DFT results

- NH3 on N/Ti-terminated TiN(100): r2SCAN+rVV10//rev-vdW-DF2 (remark: the same calculation in rev-vdW-DF2 missed its lab check) adsorption energy, with more negative values meaning stronger binding -0.93 eV
- Sn(iPr)(NMe2)3 adsorbed on α-cristobalite SiO2(101) with 4.9 single silanols per nm², coverage 0.61 per nm², intact: ωB97M-V//r2SCAN+rVV10 (remark: the same calculation in r2SCAN+rVV10 missed its lab check; at best metastable, as a reacted form is lower in r2SCAN+rVV10) Ead (negative values indicate attraction to the surface) -1.06 eV
- O2* on O-precovered Rh(211), 16.9 O nm⁻², 1.07 nm² cell: rev-vdW-DF2 (remark: this method missed its lab check on clean surfaces; the surface itself rearranges; the layer rearranges into a higher form than its reference, and a lower one may exist; the layer has a lower arrangement that the search missed; may include a further rebuilding of the surface; the layer is metastable) adsorption energy, with more negative values meaning stronger binding -1.65 eV
- HF adsorbed on Ru(0001) precovered with 3.9 CO per nm², 1.02 nm² cell: r2SCAN+rVV10//rev-vdW-DF2 (remark: the same calculation in rev-vdW-DF2 missed its lab check on clean surfaces) adsorption energy, with more negative values meaning stronger binding -0.55 eV
- atomic H adsorbed on diamond(100)-(2×1), with one H on each dimer atom, coverage 0.99 per nm²: rev-vdW-DF2//r2SCAN+rVV10 (remark: not checked against measurements) Ead (negative values indicate attraction to the surface) -0.10 eV, adsorption energy relative to ½ H2 2.33 eV
- H2O2 adsorbed on amorphous Al2O3 with 7.2 OH per nm², coverage 0.90 per nm², intact: HSE06-D3//r2SCAN+rVV10 (remark: not checked against measurements; one small patch, and a learned potential made the glass; the surface is metastable, as it has a lower form) Ead (negative values indicate attraction to the surface) -1.17 eV
- Ti(NMe2)4 adsorbed on Si(100)-(2×1), with one Cl on each dimer atom, coverage 0.85 per nm², intact: rev-vdW-DF2//r2SCAN+rVV10 (remark: not checked against measurements; the gap nearly closes, so it's sensitive to the cell and method) Ead (negative values indicate attraction to the surface) -0.54 eV
- hexafluoroacetylacetone (enol) adsorbed on chlorinated monoclinic HfO2(-111), with 2.3 terminal Cl and 6.9 bridging Cl per nm², coverage 0.76 per nm², intact: ωB97M-V//r2SCAN+rVV10 (remark: not checked against measurements) Ead (negative values indicate attraction to the surface) -0.62 eV
- Al(C2H5)2Cl on Al/Co-terminated CoAl(110): r2SCAN+rVV10//rev-vdW-DF2 (remark: the same calculation in rev-vdW-DF2 missed its lab check; the slab's lower magnetic state isn't used) adsorption energy, with more negative values meaning stronger binding -1.98 eV, formation energy relative to Al(s), CH4(g), HCl(g) and H2(g) 0.03 eV
- ZrCl4 adsorbed on hydroxylated β-Ga2O3(010), with 5.8 terminal OH and 5.8 bridging OH per nm², coverage 0.73 per nm², intact: HSE06-D3//r2SCAN+rVV10 (remark: not checked against measurements; partly dissociated, with a bond stretched by over 18%; at best metastable, as a reacted form is lower in r2SCAN+rVV10) Ead (negative values indicate attraction to the surface) -2.50 eV
- adsorbed HfI4 on a-Si2N2O with coverages of 1.7 nm⁻² NH2, 3.4 nm⁻² OH and 3.4 nm⁻² NH, coverage 0.85 per nm², intact: r2SCAN+rVV10 (remark: not checked against measurements; one small patch, and a learned potential made the glass; the surface is metastable, as it has a lower form; a bond of the surface opens) Ead (negative values indicate attraction to the surface) -1.63 eV
- Al(C2H5)Cl2 on Al/Ir-terminated IrAl(110): r2SCAN+rVV10//rev-vdW-DF2 (remark: the same calculation in rev-vdW-DF2 missed its lab check) adsorption energy, with more negative values meaning stronger binding -2.27 eV, formation energy relative to Al(s), CH4(g), HCl(g) and H2(g) -2.93 eV
- MoI4 on Si-terminated h-MoSi2(10-11): RPBE//rev-vdW-DF2 (remark: the same calculation in rev-vdW-DF2 missed its lab check; the surface itself rearranges) adsorption energy, with more negative values meaning stronger binding -1.53 eV, formation energy referenced to solid Mo and gas-phase HI and H2 -2.66 eV
- O3 on unpassivated In0.5Ga0.5As(110), coverage 0.69 per nm², intact: RPBE-D3//r2SCAN+rVV10 (remark: the same calculation in r2SCAN+rVV10 missed its lab check; the alloy is an ordered stand-in; at best metastable, as a reacted form is lower in r2SCAN+rVV10) Ead (negative values indicate attraction to the surface) -1.85 eV
- adsorbed SiI3OH on Si-terminated Mo5Si3(110): RPBE//rev-vdW-DF2 (remark: the same calculation in rev-vdW-DF2 missed its lab check) adsorption energy, with more negative values meaning stronger binding 0.15 eV, formation energy relative to H2O(g), SiH4(g), HI(g) and H2(g) -2.27 eV
- Mo(C6H6)2 on NH-precovered Mo(110) (4.6 NH/nm²), 1.75 nm² cell: rev-vdW-DF2 (remark: this method missed its lab check on clean surfaces) adsorption energy, with more negative values meaning stronger binding -1.46 eV, adsorption energy relative to that on the clean surface (positive = destabilized) 0.57 eV